CrTiN2 (P4/mmm, no. 123) (with the lattice vectors of CrZrN2) was studied in PBE, where its elastic tensor component C12 equals -4.12 GPa, its elastic tensor component C13 equals 63.37 GPa, its elastic tensor component C33 equals 241.8 GPa, its elastic tensor component C44 equals 122.3 GPa, its largest atomic spin magnetic moment equals 2.791 Bohr magnetons and its VRH Poisson's ratio equals 0.164.
Ag2In (P63/mmc, no. 194) (at p = 2.5 GPa) was studied in PW91, where its calculated energy band gap equals 0.00 eV.